At the r²SCAN level, an O atom (bonded to 1 In and 1 Ga; to 2 In and 1 Ga without the defect; 1.60 Å from the defect) at interstitial H (charge -1; as a hydroxyl; nearest metals Ga at 2.3 Å, Ga at 2.5 Å, In at 2.6 Å, In at 3.1 Å and In at 3.2 Å) in amorphous In-Ga-Zn oxide (In:Ga:Zn = 3:2:1) (remark: such values missed their lab check; a learned potential made the glass; metals trap two of the electrons, and in HSE06 such forms are almost never as stable as charge +1; includes a lasting rearrangement of the glass) shows a NQCC C_Q for ¹⁷O of 4.42 MHz and a quadrupolar asymmetry of 0.56.
At the r²SCAN level, an O atom (bonded to 3 In and 1 Ga; 3.21 Å from the defect) at interstitial H (charge -1; as H on metal; nearest metals In at 1.8 Å, In at 1.8 Å, Ga at 3.0 Å, Ga at 3.1 Å and In at 3.3 Å) in amorphous In-Ga mixed oxide with a molar In-to-Ga ratio of 2:1 (remark: such values missed their lab check; a learned potential made the glass; usually not the lowest form at this charge; the sign means little, as η is near 1) shows a NQCC C_Q for ¹⁷O of 2.57 MHz and a quadrupolar asymmetry of 0.91.
At the HSE06 on r2SCAN geometries level, an O atom (bonded to 4 Ga at 1.89 to 2.30 Å) in Ga2O3 (amorphous) (defect-free, melt-quenched sample 7) (remark: such values missed their lab check; a learned potential made the glass) shows a NQCC C_Q for ¹⁷O of 2.99 MHz.
According to HSE06 on r2SCAN geometries, an O atom (bonded to 1 Ga and 2 Zn at 1.80 to 1.96 Å) in a-In–Ga–Zn–O with cation ratio In:Ga:Zn = 5:1:6 (defect-free, melt-quenched sample 7) (remark: such values missed their lab check; a learned potential made the glass) has a NQCC C_Q for ¹⁷O of 2.69 MHz.